Simulation summary

Task: estimate the r2SCAN result for an O atom (bonded to 4 In; 2.71 Å from the defect) at interstitial H (charge -1; as H on metal; nearest metals Zn at 1.7 Å, In at 1.9 Å, In at 2.7 Å, In at 3.3 Å and Ga at 3.3 Å) in amorphous In-Ga-Zn-O (In:Ga:Zn = 5:1:3) (remark: not checked against measurements; a learned potential made the glass; usually not the lowest form at this charge; without the cell's charged background, about 0.2 eV higher per unit of positive charge; with the core hole its sign may differ).
Answer: initial-state O 1s binding energy relative to the average for oxygen in the defect-free film -0.08 eV and initial-state O 1s core-level binding energy shift relative to the same atom in the defect-free structure -0.28 eV

Q: What does r2SCAN ΔSCF give for Be on Ga's site next to interstitial F in wurtzite GaN [P63mc] (charge 0, atom: N with 1 F at 1.54 Å and 3 Ga at 1.94 to 2.00 Å, 1.5 Å from the defect) (remark: such values missed their lab check)?
A: The initial-state contribution to the N 1s core-level shift relative to the perfect crystal is 2.17 eV.

Q: What does rev-vdW-DF2 give for the band of the symmetric Ir-O stretch of O bonded to three Ir (one mode per cell) at the reacting site after the step OH* → O* + H* (earlier: OH is adsorbed alone) on clean Ir(111) (in-plane cell area of 1.0 nm²) (remark: not checked against measurements; the product may have lower forms)?
A: The surface-normal component of the infrared intensity per cell is 3.2 km/mol.

Q: What does LAK on r2SCAN geometries give for AlAs (F-43m) with Zn on 1.56% of the Al sites (3.4×10²⁰ cm⁻³) (periodic array of neutral dopants, at the undoped r2SCAN lattice, no spin-orbit coupling) (remark: not checked against measurements)?
A: The E_VBM − EF of the pure host at equal hole concentration with a homogeneous compensating background charge is 0.092 eV.

Q: What does rev-vdW-DF2 give for Si2Cl6 on Mo3Si(110) with Si termination and an I precoverage of 5.2 per nm² (in-plane cell area 1.35 nm²)?
A: The max. Cl-Si bond length (adsorbate) is 2.06 Å and the internal Si-Si bond length of the adsorbate is 2.34 Å.

Q: What does r2SCAN give for the polar Pca2₁ phase of HfO2 with 6.25 cat.% La and 6.25 cat.% Ta ((001) film, 0% biaxial strain, Hf28La2Ta2O64 SQS cell, homogeneous polarization switching via the tetragonal phase) (remark: not checked against measurements; the tetragonal structure is distorted)?
A: The polarization reversal barrier is 55.2 meV per formula unit, the energy of the switched state referenced to the as-built state, dopants staying on the same sites is -6.3 meV per formula unit and the Psp (half the switching charge along c) is 49.4 μC/cm².

Task: estimate the r2SCAN+rVV10 result for Sr-Mo co-doped m-HfO2 (P21/c), 3.12 cat% Sr and 3.12 cat% Mo (fully relaxed, single Hf30SrMoO64 SQS).
Answer: average Born effective charge of Sr 2.63 e, average Born effective charge of Hf 5.17 e, average Born effective charge of Mo 6.34 e and average Born effective charge of O -2.56 e

Q: What does r2SCAN+rVV10 give for polar Pca2₁ Hf0.5Zr0.5O2 containing Zn on 3.12% of cation sites together with compensating O-site vacancies on 1.56% of O sites (Zr16Hf15ZnO63 SQS (one configuration), (111) film strained biaxially by 0%, collective polarization reversal, anions crossing the cation planes, Pbcm-mediated)?
A: The mean anion–cation relative displacement is 0.706 Å and the average effective charge carried by an anion during switching is -2.01 e.

Task: estimate the harmonic transition-state theory on optB88-vdW//rev-vdW-DF2 result for the reaction Cu(Me-amd)* → Cu* + Me-amd* on Al-terminated θ-CuAl2(001) precovered with 2.2 Me-amd per nm² (1.83 nm² cell, Me-amd: N,N'-dimethylacetamidinate) (remark: the same calculation in rev-vdW-DF2 missed its lab check on clean surfaces' barriers; the layer has a lower arrangement that the search missed; the saddle has no imaginary mode on a rigid slab; the surface itself rearranges; any barrier to entering the layer is left out; may be too fast, as any rise to the separated fragments isn't counted).
Answer: log10(reaction probability per collision from the gas) at 300 °C, site blocking by the layer ignored 0.0

Q: What does RPBE give for O diffusion along the coincidence interface of Ir(111) with β-Si3N4(0001) (25:3 coincidence cell, rotation angle 30°, Si3N4 strained by 3.2% and 3.2%) (remark: the same calculation in r2SCAN missed its lab check; an idealized interface)?
A: The energy of O in the substitutional position above its ground-state configuration there is 0.00 eV.

Q: What does PBE0-D3(BJ)//ωB97X-D3(BJ) give for the gas-phase dissociative electron attachment e⁻ + SnCl3(hfac) → SnCl2(hfac)⁻ + Cl (hfac: hexafluoroacetylacetonato) (remark: not checked against measurements)?
A: The thermochemical onset at 0 K is -0.82 eV.

Q: What does rev-vdW-DF2 give for the W(C5H4tBu)2Cl2 crystal (molecular crystal, space group P21, hypothetical packing copied from the Mo analogue) (remark: this method missed its lab check on differences between like compounds; melting and decomposition are ignored; this method overstates metal-organics' vapor pressures, on average over tenfold; this functional's sublimation energies depend on the pseudopotentials)?
A: The decadic logarithm of the saturation pressure p_sat in Pa at 25 °C is -8.2, the decadic logarithm of the saturation pressure p_sat in Pa at 200 °C is 0.9, the decadic logarithm of the saturation pressure p_sat in Pa at 250 °C is 2.3, the decadic logarithm of the saturation pressure p_sat in Pa at 300 °C is 3.5 and the sublimation temperature T_sub at a vapour pressure of 1 mmHg is 515 K.